Computed values

B3LYP predicts that substitutional P on the Te site (site 4 of 4) in trigonal HgZn7S4Te4 (space group P3m1) (site fraction 1/12) (remark: doubtful) has a net spin magnetic moment per cell of 0.000 μB and a maximum site-projected spin moment of 0.127 μB.
MS-PBEl gives the (110) surface of In6HgTe4 (space group P-1) (8.1 Å film) a CBM depth below vacuum of 3.90 eV.
r²SCAN gives a neutral Sc monovacancy (site 2 of 2) in orthorhombic Sc3Ga2Al3P8 (space group Cmm2) (vs. pure elements, 32 atoms/cell) (remark: doubtful: the cell, or its vacuum, may be too small for this result) a formation energy E_f of 4.99 eV.
PET-OMAD-S (machine-learned potential) gives cubic Pd2P (space group Fm-3m) a volume per atom of 15.0 Å³ per atom.
rev-vdW-DF2 gives substitutional Sn on the Al site (4-fold site) in hexagonal Ba5InAl5 (space group P-6m2) (site fraction 1/15) (remark: doubtful: it includes the strain energy of another functional's geometry) a ΔE_sub of -0.32 eV.
GGA-PBEsol predicts that trigonal Ga3Al3N4P2 (space group P3m1) has a N(E) within ~0.4 eV of EF of 0.073 states/eV per atom.
r²SCAN predicts that a neutral Mn monovacancy (next to 4 Al, 4 Ga and 4 Mn) in orthorhombic Mn3Ga2Al (space group Cmmm) (36 atoms/cell) has a mean outward NN displacement Δr around the defect of -0.016 angstrom and a maximum host-atom displacement of 0.063 angstrom.
r2SCAN+rVV10 predicts that monoclinic Mo3ReS5Se3 (space group Cm) has a cell parameter a of 26.00 angstrom, a lattice constant b of 3.202 angstrom and a c-axis length of 5.576 angstrom.
MS0 predicts that a neutral Sr monovacancy (11-fold site) in triclinic Sr2Mg2Sb3 (space group P-1) (vs. pure elements, 28 atoms/cell) (remark: doubtful: it includes the strain energy of another functional's geometry) has a formation energy E_f of 4.12 eV.
rMS-RPBEl gives rhombohedral CoNi2Al4 (space group R-3m) a N(E) within ~0.4 eV of EF of 0.263 states/eV per atom.
mBEEF gives substitutional Sb on the S site in B3 BeS (site fraction 1/27) (remark: doubtful: it includes the strain energy of another functional's geometry) a ΔE_sub of 5.11 eV.
HSE predicts that tetragonal Hf5Fe4Pd(101) surface (space group P4/mmm) (film thickness 12.1 Å) has a workfunction of 3.90 eV.